Formula	System	Functional	Result
P42/nmc tetragonal ZrO₂:(Al,F), Al on 6.25% of cation sites, F on 3.12% of anion sites	stress-free, Zr₃₀Al₂O₆₂F₂ SQS supercell, one configuration	r2SCAN+rVV10	mean BEC of Al 3.26 e; mean BEC of Zr 5.36 e; mean BEC of O -2.65 e; mean BEC of F -1.52 e
wurtzite AlN doped with 33.3% La on the cation sites	(0001) growth plane, +3% biaxial strain, disorder represented by a single quasi-random Al₃₂La₁₆N₄₈ supercell	r2SCAN+rVV10	average Born dynamical charge of Al transverse to the c axis 2.65 e; mean Born dynamical charge of Al along [0001] or [001] (c axis) 2.73 e; average Born dynamical charge of La transverse to the c axis 3.80 e; mean Born dynamical charge of La along [0001] or [001] (c axis) 3.97 e; average Born dynamical charge of N transverse to the c axis -3.03 e; mean Born dynamical charge of N along [0001] or [001] (c axis) -3.14 e
wurtzite Al₀.₆₇Sc₀.₃₃N doped with 4.17% Lu on the cation sites	stress-free, Al₃₀Sc₁₆Lu₂N₄₈ SQS supercell, one configuration	r2SCAN+rVV10	average Born dynamical charge of Al transverse to the c axis 2.65 e; mean Born dynamical charge of Al along [0001] or [001] (c axis) 2.76 e; average Born dynamical charge of Sc transverse to the c axis 3.01 e; mean Born dynamical charge of Sc along [0001] or [001] (c axis) 3.26 e; average Born dynamical charge of Lu transverse to the c axis 2.86 e; mean Born dynamical charge of Lu along [0001] or [001] (c axis) 3.16 e
monoclinic (P21/c) HfO₂ supercell with 6.25 Al atoms per 100 cation sites and 1.56 compensating vacancies per 100 O sites, with the dopants filling consecutive cation planes stacked along [001] of the polar phase	Hf₃₀Al₂O₆₃ supercell, cell shape and volume relaxed to zero stress	r2SCAN+rVV10	mean BEC of Al 3.29 e; mean BEC of Hf 5.09 e; mean BEC of O -2.53 e
wurtzite Al0.67Sc0.33N with As on 2.08% of the anion sites	stress-free, one quasi-random Al32Sc16N47As cell	r2SCAN+rVV10	average Born dynamical charge of Al transverse to the c axis 2.65 e; mean Born dynamical charge of Al along [0001] or [001] (c axis) 2.74 e; average Born dynamical charge of Sc transverse to the c axis 3.02 e; mean Born dynamical charge of Sc along [0001] or [001] (c axis) 3.36 e; average Born dynamical charge of N transverse to the c axis -2.79 e; mean Born dynamical charge of N along [0001] or [001] (c axis) -2.95 e
wurtzite AlN doped with 16.7% Gd on the cation sites	(0001) growth plane, +3% biaxial strain, disorder represented by a single quasi-random Al₄₀Gd₈N₄₈ supercell	r2SCAN+rVV10	average Born dynamical charge of Al transverse to the c axis 2.60 e; mean Born dynamical charge of Al along [0001] or [001] (c axis) 2.75 e; average Born dynamical charge of Gd transverse to the c axis 3.15 e; mean Born dynamical charge of Gd along [0001] or [001] (c axis) 3.54 e; average Born dynamical charge of N transverse to the c axis -2.70 e; mean Born dynamical charge of N along [0001] or [001] (c axis) -2.88 e
(Ca, Ti)-codoped w-AlN with Ca on 16.7% and Ti on 16.7% of cation sites	stress-free, Al₃₂Ca₈Ti₈N₄₈ SQS supercell, one configuration	r2SCAN+rVV10	average Born dynamical charge of Al transverse to the c axis 2.67 e; mean Born dynamical charge of Al along [0001] or [001] (c axis) 2.78 e; average Born dynamical charge of Ca transverse to the c axis 2.21 e; mean Born dynamical charge of Ca along [0001] or [001] (c axis) 2.29 e; average Born dynamical charge of Ti transverse to the c axis 3.39 e; mean Born dynamical charge of Ti along [0001] or [001] (c axis) 3.58 e
aluminum-doped Hf₀.₅Zr₀.₅O₂ in the polar Pca2_1 phase, Al on 6.25% of cation sites with compensating V_O on 1.56% of O sites	(111) growth plane, +2% biaxial strain, disorder represented by a single quasi-random Hf₁₅Zr₁₅Al₂O₆₃ supercell	r2SCAN+rVV10	mean BEC of Al 3.38 e; mean BEC of Hf 5.20 e; mean BEC of Zr 5.27 e; mean BEC of O -2.60 e